First-principles data

[HSE06] Ni₆BSi₂ (space group P31m, trigonal), neutral B on the Ni site (12-fold site), 27-atom cell, from the pure elements (remark: doubtful: it includes the strain energy of another functional's geometry): formation energy = 1.36 eV
[vdW-DF-cx] Ir₇In (space group Fm-3m, cubic), neutral Ir vacancy (next to 12 Ir), 32-atom cell, Ir-rich (remark: doubtful: it includes the strain energy of another functional's geometry): formation energy = 3.64 eV
[HSE06] KMgAgS₂ (space group P2/c, monoclinic), neutral Xe in an interstitial position, 40-atom cell, from the pure elements: formation energy = 1.75 eV
[rev-vdW-DF2] La₄PtZn₃ (space group P4/mmm, tetragonal), neutral Pt vacancy, 32-atom cell, from the pure elements (remark: doubtful: it includes the strain energy of another functional's geometry): formation energy = 2.28 eV
[WC] ordered In₀.₁₂₅Ga₀.₂₅Al₀.₆₂₅P (space group Pm, monoclinic), neutral Al on the Ga site (site 1 of 2), 32-atom cell, from the pure elements (remark: doubtful: it includes the strain energy of another functional's geometry): formation energy = -0.43 eV
[HSE06] ScPd14Ag (space group P4/mmm), neutral Pd vacancy (site 5 of 5), 32-atom cell, from the pure elements (remark: doubtful: it includes the strain energy of another functional's geometry): formation energy = 1.33 eV
[rev-vdW-DF2] Mg₂La (space group P6₃/mmc, hexagonal), neutral La on the Mg site (site 2 of 2), 36-atom cell, La-rich (remark: doubtful: it includes the strain energy of another functional's geometry): formation energy = 0.20 eV
[HSE06] Ni6Zn2Ge (space group P-62m), neutral Ni vacancy (13-fold site), 27-atom cell, from the pure elements (remark: doubtful: it includes the strain energy of another functional's geometry): formation energy = 1.00 eV
[vdW-DF3-opt2] SrCuInSe₃ (space group P2₁/m, monoclinic), neutral In vacancy, 24-atom cell, from the pure elements (remark: doubtful: it includes the strain energy of another functional's geometry): formation energy = 2.92 eV
[PBEsol] ordered Cs₁.₅Li₁.₅As (space group R-3m, rhombohedral), neutral Li vacancy, 32-atom cell, from the pure elements: formation energy = 1.75 eV
[SOGGA11] TiRhPdCu (space group Pmmm, orthorhombic), neutral Pd on the Ti site, 32-atom cell, from the pure elements (remark: doubtful: it includes the strain energy of another functional's geometry): formation energy = 2.27 eV
[LAK] KH3O2 (space group P21/c), neutral O vacancy (6-fold site), 24-atom cell, from the pure elements (remark: doubtful: it includes the strain energy of another functional's geometry): formation energy = 4.02 eV
[PBEsol] Pt4Ni4Ge5Si3 (space group Cm), neutral Pt-on-Ge antisite (site 1 of 4), 32-atom cell, from the pure elements: formation energy = 0.87 eV
[rev-vdW-DF2] Ca2CdSbBi (space group Cmc21), neutral Cd vacancy, 30-atom cell, from the pure elements: formation energy = 1.14 eV
[r²SCAN+rVV10] ordered Hf₀.₂₅Zr₀.₅Ti₀.₂₅O₂ (space group C2/m, monoclinic), neutral O vacancy (next to 1 Hf, 1 Ti and 1 Zr), 36-atom cell, from the pure elements: formation energy = 6.78 eV
[BEEF-vdW] In7GaTe2Se6 (space group Pm), neutral Se vacancy (site 3 of 6), 32-atom cell, from the pure elements (remark: doubtful: it includes the strain energy of another functional's geometry): formation energy = 2.12 eV